Simulation summary

We ran DFT-r2SCAN on yttrium trialuminide (YAl3) in P6_3/mmc, #194 and found that its atomic volume is 19 A^3/atom.
When Cs6KCaV2SbO8 in P6_3/mmc, #194 is calculated with DFT-r2SCAN, the mass density is 3.67 g/cm³ and the cohesive energy Ec is 4.36 eV/atom.
When Mg15AlTe8Se8 (100) in Cm, #8 is calculated with DFT-r2SCAN, the surface formation energy is 0.4 J m⁻².
We ran DFT-HSE06 on Mg13Al2O16 in R-3m and found that its calculated E_gap is 6.5 eV.
We ran r2SCAN+rVV10 on GdMgZn2N16H32Cl8 in C2/m, #12 and found that its ΔEf is -0.5 eV/atom.
We ran NEVPT2 on Ba2Sc2O5 in Ima2 (ion: Ni2+, site: Sc) and found that its Ni²⁺ ³A_2 → ³T_2 transition energy is 0.79 eV, its position of the ³A_2(³F) → ³T_1(³F) band of Ni²⁺ is 1.42 eV and its Ni²⁺ ³T_1(P) band position is 3.12 eV.
When CuAlP2Se6 in R3, #146 is calculated with DFT-r2SCAN, the shear modulus G is 15 GPa and the Young's modulus (Y) is 37 GPa.
We ran DFT-r2SCAN on KIrSeS (0001) in P-3m1, #164 (remark: may be polar) and found that its surface formation energy is 0.6 J m⁻².
When CuAlSi2N4 in Pc, #7 is calculated with DFT-r2SCAN, the ΔEf is -1.1 eV/atom.
We ran r2SCAN+rVV10 on perovskite calcium hafnium sulfide and found that its atomic volume is 21 A^3/atom.
We ran band alignment (HSE06, as a correction to r2SCAN+rVV10) on the (110) surface of Li2CdSiTe3Se in Cm (against: water) (remark: from the mean of two faces 0.6 eV apart; about 0.8 eV less on a face of like energy; a learned potential puts a cut that couldn't be used 0.05 J/m² lower) and found that its HSE06 driving force for photocatalytic H₂ evolution at pH 7 is 0.55 eV.
When Ni2Pt7 (0001) in P-31m, #162 is calculated with DFT-r2SCAN, the surface formation energy is 1.3 J m⁻².
We ran r2SCAN+rVV10 on ZrTi4MoO13 in C2/m, #12 and found that its net magnetization is 0.0 μ_B/atom.
We ran RPBE on LaAlN2 in Pnma, #62 and found that its carbon adsorption energy calculated with the RPBE functional is 3.06 eV.
When La14Bi4O12S15 in C2/m, #12 is calculated with r2SCAN+rVV10, the ΔEf is -2.7 eV/atom.
When Cu24AsSe11 in P1, #1 is calculated with DFT-r2SCAN, the atomic volume is 17 A^3/atom.
When Sr23HgSi8O40 in P2, #3 is calculated with DFT-HSE06, the calculated E_gap is 4.1 eV.
We ran r2SCAN+rVV10 on CsY21B28Cl14 in P-3 and found that its K0 is 40 GPa.
We ran the study of a defect in HSE06 (on r2SCAN's structures) on Mg_Li in dilithium tungstate-I and found that its dopant donor ionisation energy from the conduction-band edge calculated with HSE06 is 1.24 eV, its defect acceptor ionization energy EA − EV calculated with HSE06 is 6.10 eV and its depth of the deepest CTL from the closest band edge (HSE06 hybrid functional) is 1.24 eV.
When the (10-11) surface of TlMg6Zn7Te7Se7 in R3 is calculated with DFT-r2SCAN, the surface formation energy is 0.4 J m⁻².
When Li4Ho3ScTe8 in P3m1, #156 is calculated with r2SCAN+rVV10, the atomic volume is 30 A^3/atom.
We ran DFT-r2SCAN on Ca3CdS4 (210) in Pm-3m, #221 and found that its surface formation energy is 0.7 J m⁻².
We ran DFT-r2SCAN on Va_Cu (q = 0) in K3CuGeSi3 in Pmn2_1, #31 (Cu-rich limit) and found that its E_form is 1.4 eV.
When Sr2PtHfO6 in P2_1/c, #14 (non-spin-polarized) is calculated with DFT-r2SCAN, the atomic volume is 13 A^3/atom.